Calculated properties

- CuAl5 intermetallic (P2/m), (001) slab, 20.0 Å thick film: LDA avg. NN distance r_NN 2.648 Å, z_max − z_min of the slab's atomic positions 18.22 Å, minimum atomic pair distance r_min 2.552 Å
- TiGe2O6 (C2), (001) slab, 11.6 Å thick film: GGA-PBEsol avg. NN distance r_NN 1.760 Å, z_max − z_min of the slab's atomic positions 9.258 Å, minimum atomic pair distance r_min 1.740 Å
- Ba2AgAuBi2 intermetallic (P-6m2), (11-20) slab, 5.0 Å thick film: GGA-PBE avg. NN distance r_NN 2.962 Å, z_max − z_min of the slab's atomic positions 3.106 Å, minimum atomic pair distance r_min 2.811 Å
- Zr3Si2 (zirconium silicide), (100) slab, approximately 11 Å thick, with As on the outermost Si sites: GGA-PBE avg. NN distance r_NN 2.677 Å, z_max − z_min of the atomic positions 9.224 Å, nearest-neighbour distance from a substitution site to the rest of the slab 2.610 Å
- LaSe (lanthanum selenide), (001) slab, approximately 9 Å thick, with Gd on the outermost La sites: GGA-PBE avg. NN distance r_NN 2.922 Å, z_max − z_min of the atomic positions 6.315 Å, nearest-neighbour distance from a substitution site to the rest of the slab 2.776 Å
- fcc Ir (Fm-3m), (001) surface, 15.3 Å film: GGA-PBEsol avg. NN distance r_NN 2.671 Å, z_max − z_min of the slab's atomic positions 13.24 Å, minimum atomic pair distance r_min 2.636 Å
- orthorhombic SrSnO3 (Pnma), (100) surface, 5.8 Å film: GGA-PBE avg. NN distance r_NN 2.111 Å, z_max − z_min of the slab's atomic positions 4.938 Å, minimum atomic pair distance r_min 1.967 Å
- CuPt-ordered In2SbAs (R3m), (11-20) slab, 8.9 Å thick film: GGA-PBEsol avg. NN distance r_NN 2.675 Å, z_max − z_min of the slab's atomic positions 7.668 Å, minimum atomic pair distance r_min 2.623 Å
- InAlBi2 intermetallic (Amm2), (010) slab, 6.0 Å thick film: GGA-PBEsol avg. NN distance r_NN 2.890 Å, z_max − z_min of the slab's atomic positions 3.933 Å, minimum atomic pair distance r_min 2.825 Å
- CuO (copper oxide) (P4_2/mmc), (101) slab, 5.1 Å thick film: GGA-PBE avg. NN distance r_NN 1.856 Å, z_max − z_min of the slab's atomic positions 3.557 Å, minimum atomic pair distance r_min 1.829 Å
- Ge2Sb2Te5 (Cm), (010) slab, 6.1 Å thick film: GGA-PBE avg. NN distance r_NN 2.769 Å, z_max − z_min of the slab's atomic positions 3.601 Å, minimum atomic pair distance r_min 2.716 Å
- PdNiGeSi (Pmc2_1), (010) slab, 17.8 Å thick film: GGA-PBEsol avg. NN distance r_NN 2.349 Å, z_max − z_min of the slab's atomic positions 16.53 Å, minimum atomic pair distance r_min 2.284 Å
- YSc2N3 (yttrium scandium nitride) (Immm), (010) slab, 4.7 Å thick film: GGA-PBE avg. NN distance r_NN 2.172 Å, z_max − z_min of the slab's atomic positions 2.567 Å, minimum atomic pair distance r_min 2.119 Å
- GaS (gallium sulfide), 2D form: GGA-PBE avg. NN distance r_NN 2.362 Å, z_max − z_min of the atomic positions 5.110 Å, a-axis length 3.643 Å, unit-cell parameter b 21.67 Å, average distance between S and its 3 nearest neighbours 2.370 Å
- InTe (indium telluride) (C2/m), (010) slab, 4.4 Å thick film: GGA-PBEsol avg. NN distance r_NN 2.829 Å, z_max − z_min of the slab's atomic positions 3.471 Å, minimum atomic pair distance r_min 2.810 Å
- HfTiO4 (hafnium titanium oxide) (P2/c), (001) slab, 5.1 Å thick film: GGA-PBEsol avg. NN distance r_NN 1.914 Å, z_max − z_min of the slab's atomic positions 3.526 Å, minimum atomic pair distance r_min 1.808 Å